Q: What does HSE06+D3(BJ) give for a 2D form of SnZnO3 [#160] (layer count 2) (remark: doubtful)?
A: The electron affinity is 5.65 eV.

Task: estimate the HSE06 result for PbO2 (100) [#62] (8.1 Å thick film) (remark: doubtful: this k-mesh is coarse for a metal).
Answer: electron affinity 7.04 eV

Task: estimate the r2SCAN result for CoAsS (010) [#29] (11.0 Å thick film).
Answer: electron affinity 4.76 eV

Q: What does HSE06 give for InSc2Y3N6 (010) [#65] (21.3 Å thick film)?
A: The electron affinity is 2.55 eV.

Task: estimate the r2SCAN result for a 2D form of TiZr2HfS8.
Answer: electron affinity 5.61 eV

Q: What does HSE03 give for a 2D form of NdBr3 [#63] (layer count 2)?
A: The electron affinity is 5.00 eV.

Task: estimate the PBEsol result for a (001) surface slab of AlBiO3 (approximately 10 Å thick, indexed in the unit cell of the ordered structure).
Answer: electron affinity 3.92 eV

Task: estimate the r²SCAN+D3(BJ)-ATM+SOC result for AuBa2P (110) [#225] (11.0 Å thick film).
Answer: electron affinity 2.19 eV